Compound & Symmetry & System & Theory & Remark & Result \\
\hline
Al$_2$BaPt & Cmcm, no. 63 & neutral Ba vacancy defect, 32-atom cell & hybrid DFT (HSE06) & - & DOS near E$_F$ (about ±0.4 eV) 0.418 states/eV per atom \\
CaF$_8$HfLi$_2$ & I-4, no. 82 & neutral F vacancy defect (next to 1 Li), 24-atom cell, from the pure elements & r2SCAN+rVV10 & - & formation energy E$_f$ 6.93 eV \\
Bi2S2Se & Immm & - & PET-MAD-S 1.6+D3(BJ) (machine-learned potential) & without LO-TO splitting & ω$_{max}$(Γ) 215 cm⁻¹ \\
AsBr2IZn3 & Pm, no. 6 & neutral Br vacancy (3-fold site), supercell of 28 atoms & DFT (PBEsol) & - & average outward relaxation of the first-neighbor shell around the defect 0.056 Å; maximum host-atom displacement 0.096 Å \\
Ga$_3$Y$_4$Zn & Pmm2, no. 25 & Li on the Ga site (site 3 of 3), 1 in 12 & hybrid DFT (HSE06) & - & substitutional energy 2.04 eV \\
AlHf$_2$N MAX phase & - & neutral N interstitial, 32-atom cell & HSE12 & - & DOS near E$_F$ (about ±0.4 eV) 0.267 states/eV per atom \\
Al$_2$Ga$_3$N$_2$P$_3$ & Cm, no. 8 & (010) facet, 5.3 Å film & HISS & - & VBM depth below vacuum 6.09 eV \\
Gd$_2$O$_7$V$_2$ & P-1, no. 2 & neutral vanadium vacancy defect (4-fold site), 44-atom cell & hybrid DFT (HSE06) & not the ground state; doubtful & calculated largest gap near E$_F$ 2.109 eV \\
AgCuSr & P-6m2, no. 187 & (11-20) facet, 8.9 Å film & DFT (r2SCAN) & - & DOS near E$_F$ (about ±0.2 eV) 0.434 states/eV per atom \\
InGa5BAs7 & R3m & - & DFT (PBEsol) & - & bulk modulus B 71 GPa \\
AgAlS2 & P3m1 & Sn substituting for S (4-fold site), 1 in 18 & DFT (r2SCAN) & - & cell parameter a 3.541 Å; lattice parameter c 6.983 Å; ⟨d⟩ from the doped site to its 4 NNs 2.722 Å; relative change in mean atomic volume 3.318 % \\
MnNb$_2$Ta$_2$ & I4/mmm, no. 139 & neutral Ta vacancy defect, 25-atom cell & DFT (r2SCAN) & - & DOS near E$_F$ (about ±0.4 eV) 0.973 states/eV per atom \\
pyrite-type GeN2 & Pa-3 & Re substituting for Ge, 1 in 8 & vdW-DF-cx & doubtful: the moment doesn't fit the electron count, so bands are partly filled on this k-mesh & total spin moment per cell 2.592 μB; highest spin moment of any atom 1.742 μB \\
As$_2$CoMo & P6$_3$/mmc, no. 194 & (10-10) facet, 11.8 Å film & hybrid DFT (HSE06) & - & DOS near E$_F$ (about ±0.2 eV) 0.503 states/eV per atom \\
NiPt$_2$ & I4/mmm, no. 139 & (100) facet, 8.1 Å film & DFT (PBEsol) & - & magnetization M 0.32 Bohr magnetons per atom \\
Pt2FeNi2Si2 & C2/m & - & hybrid DFT (HSE06) & - & calculated band gap 0.00 eV \\
Cs2YbCl4 & I4/mmm & - & DFT (PBEsol) & - & enthalpy of formation -2.21 eV/atom \\
Ge$_3$Sc$_2$Si$_3$ & C2/m, no. 12 & - & WC & - & DOS near E$_F$ (about ±0.4 eV) 0.358 states/eV per atom \\
MoNb$_8$V$_2$ & C2/m, no. 12 & (001) facet, 10.6 Å film & hybrid DFT (HSE06) & - & workfunction 3.85 eV \\
HfSi$_3$Ta$_4$ & I4/mcm, no. 140 & (101) facet, 9.0 Å film & DFT (PBEsol) & - & surface formation energy 2.20 J/m2 \\
Ba$_5$O$_{14}$V$_5$ & P-3m1, no. 164 & Zr on the vanadium site (site 2 of 3), 1 in 5 & r2SCAN+rVV10 & - & DOS near E$_F$ (about ±0.4 eV) 0.287 states/eV per atom; near-E$_F$ spin polarization 95.46 %; total spin moment per cell 6 μB; highest spin moment of any atom 1.757 μB \\
C$_2$GaMgV$_4$ & P-6m2, no. 187 & (11-20) facet, 4.4 Å film & DFT (r2SCAN) & - & workfunction 3.89 eV \\
K3ZrNb2O9 & P-3m1 & neutral K vacancy (site 1 of 2), 30-atom cell & HISS & - & DOS near E$_F$ (about ±0.4 eV) 0.389 states/eV per atom \\
TaWMo2N4 & C2 & neutral Mo vacancy (site 2 of 2), 24-atom cell & optB88-vdW & - & DOS near E$_F$ (about ±0.4 eV) 0.325 states/eV per atom \\
As$_2$O$_8$Zn$_3$ & P-1, no. 2 & - & DFT (r2SCAN) & - & average electron effective mass 0.33 m_e \\
BaMgNa$_2$O$_8$P$_2$ & P-3, no. 147 & N on the O site (5-fold site), 1 in 24 & r2SCAN+D4 & - & substitutional energy 5.62 eV \\
MgTl2SiTe4 & I-42m & (100) surface, 4.2 Å film & DFT (LDA) & - & EA 4.59 eV \\
O$_4$TaV & P2/c, no. 13 & neutral vanadium vacancy defect, 24-atom cell & r2SCAN+D3(BJ) & - & total spin moment per cell 3 μB; highest spin moment of any atom 0.891 μB \\
InGa4N2As3 & R3m & (11-20) surface, 5.6 Å film & DFT (PBEsol) & doubtful: the cell's symmetry or starting geometry may have kept it from a lower structure & VBM depth below vacuum 4.96 eV \\
Al$_3$MnSc$_3$Si$_2$ & P-62m, no. 189 & (10-10) facet, 22.8 Å film & DFT (r2SCAN) & not the ground state & magnetization M 0.25 Bohr magnetons per atom \\
black orthorhombic CsI$_3$Pb & - & (010) facet, 9.5 Å film & hybrid DFT (HSE06) & - & surface formation energy 0.12 J/m2 \\
CoScSi$_2$Zr & C2/m, no. 12 & - & hybrid DFT (HSE06) & - & calculated band gap 0.00 eV \\